Simulation summary

According to TASK, oxygen-site nitrogen (3-fold site) in antarcticite (CaH<sub>12</sub>O<sub>6</sub>Cl<sub>2</sub>) (substitution level 1/12) has a theoretical electronic gap between occupied and empty levels of 3.615 eV.

According to WC, a neutral silicon vacancy in Ag<sub>2</sub>SiTe<sub>3</sub> [P2<sub>1</sub>/c] (24-atom host supercell) has a theoretical electronic gap between occupied and empty levels of 0.000 eV.

At the r2SCAN level, aluminum-site arsenic in AlFe<sub>2</sub>Mn [I4/mmm] (substitution level 1/8) (remark: doubtful: the moment doesn't fit the electron count, so bands are partly filled on this k-mesh) shows a theoretical electronic gap between occupied and empty levels of 0.000 eV.

According to r2SCAN, N substituting for Si in Ra2Si [Fm-3m] (1 in 8) has a theoretical electronic gap between occupied and empty levels of 0.000 eV.